Computed values

formula	symmetry	case	method	remark	result	experimental value
Ca2PbSnO6	P2_1/c	(010)-oriented surface, slab thickness = 11.6 Å	DFT-PBEsol	-	ionisation energy 6.22 eV	-
Li2FeBr4	Cmmm	point defect Ga_Fe, substituted fraction x = 1/4	r2SCAN+rVV10	-	theoretical energy separation between the highest filled and lowest empty states 0.327 eV	-
ZnPbF6	R-3	(10-10)-oriented surface, slab thickness = 7.6 Å	DFT-PBEsol	-	theoretical min. direct gap 0.713 eV	-
V2MnRu3	P4/mmm	(110) surface, 8.5 Å film	DFT-r2SCAN	not the ground state; doubtful	specific surface energy 2.66 J m⁻²	-
MgY2AlN	P4/mmm	point defect Y_Al^×, 30-atom supercell, referenced to the pure elements	DFT-HSE06	doubtful: it includes the strain energy of another functional's geometry	E_f 4.46 eV	-
Ta4Ru	I4/m	(110) surface, 10.2 Å film	DFT-HSE06	-	work function 4.06 eV	-
MgRuIrGe	F-43m	point defect Ru_Ir^×, periodic cell with 32 atoms	PBEsol+DMFT	-	max. long-lived d moment (PM state) 0.115 Bohr magnetons; instantaneous d-shell moment (maximum over sites) 1.380 Bohr magnetons	-
Sn2GeTe4	P-1	point defect Sb_Sn, substituted fraction x = 1/10	DFT-PBEsol	-	ΔE_sub 0.32 eV	-
Hf3ZrS7Se	Pm	vanadium atom occupying a Hf lattice site (site 2 of 3), substituted fraction x = 1/6	DFT (LDA)	-	theoretical energy separation between the highest filled and lowest empty states 0.000 eV	-
Sr3MnN3	P6_3/m	point defect S_N, substituted fraction x = 1/12	DFT-r2SCAN	-	density of states N(E) averaged over approximately EF ± 0.4 eV 0.334 states/eV per atom; spin polarization ratio near the Fermi energy 72.35 %; net spin magnetic moment per cell 8.984 Bohr magnetons; maximum site-projected spin moment 1.869 Bohr magnetons	-
Tl2HgSnTe4	I-42m	(100)-oriented surface, slab thickness = 8.4 Å	DFT-PBEsol	-	ionisation energy 5.21 eV	-
MnNi4Ge	-	(100)-oriented slab, slab thickness of about 11 Å, surface indexed in the ordered cell	DFT-PBEsol	-	density of states N(E) averaged over approximately EF ± 0.2 eV 0.894 states/eV per atom; spin polarization ratio near the Fermi energy 1.33 %; maximum site-projected spin moment 2.983 Bohr magnetons	-
NaLiBe2As2	P-3m1	(11-20)-oriented surface, slab thickness = 3.8 Å	sX-LDA	-	EA 2.70 eV	-
CoAl (cobalt aluminide)	P3m1	(11-20)-oriented surface, slab thickness = 6.7 Å	HSE03	-	density of states N(E) averaged over approximately EF ± 0.2 eV 0.263 states/eV per atom; spin polarization ratio near the Fermi energy 11.58 %; maximum site-projected spin moment 2.108 Bohr magnetons	-
L12 MnNi3	-	point defect Ti_Mn, substituted fraction x = 1/8	DFT-r2SCAN	-	density of states N(E) averaged over approximately EF ± 0.4 eV 0.607 states/eV per atom; spin polarization ratio near the Fermi energy -26.40 %; net spin magnetic moment per cell 38.91 Bohr magnetons; maximum site-projected spin moment 3.658 Bohr magnetons	-
ScHf2Zn9	C2/m	(100)-oriented surface, slab thickness = 4.2 Å	DFT-r2SCAN	-	specific surface energy 1.55 J m⁻²	-
Y2ScHf3Ir6	Immm	-	DFT (LDA)	doubtful: it includes the strain energy of another functional's geometry	alloy formation enthalpy from the I4/mmm parent compounds ScHfIr2 and YHfIr2 3.424 meV per atom	-
TaVRuAl	F-43m	-	DFT-PBEsol	-	atomic volume 14.7 Å³ per atom	-
Pd5Au4Bi	P4/mmm	(110)-oriented surface, slab thickness = 7.1 Å	HISS	-	density of states N(E) averaged over approximately EF ± 0.2 eV 0.316 states/eV per atom	-
θ-aluminum oxide	-	point defect Sc_Al (6-fold site), substituted fraction x = 1/24	DSH	-	theoretical width of the largest electronic gap close to EF 8.559 eV; theoretical energy separation between the highest filled and lowest empty states 8.559 eV	undoped Al2O3 (θ, C2/m): band gap 7.4 eV
Zr2N	I4_1/amd	(001)-oriented surface, slab thickness = 9.5 Å	DFT-r2SCAN	-	average nearest-neighbour interatomic distance 2.246 Å; distance between the top and bottom atomic planes of the slab 7.410 Å; shortest interatomic distance d_min 2.213 Å	-
SrPdZnSn2	P4/nmm	(100)-oriented surface, slab thickness = 9.1 Å	r2SCAN+D3(BJ)	doubtful	density of states N(E) averaged over approximately EF ± 0.2 eV 0.518 states/eV per atom	-
Mn3GeC	I4/mcm	-	DFT-r2SCAN	-	density of states N(E) averaged over approximately EF ± 0.4 eV 0.466 states/eV per atom; spin polarization ratio near the Fermi energy -8.32 %; maximum site-projected spin moment 3.241 Bohr magnetons	-
SrIrGe3	Fmm2	-	DFT-PBEsol	-	density of states N(E) averaged over approximately EF ± 0.4 eV 0.368 states/eV per atom	-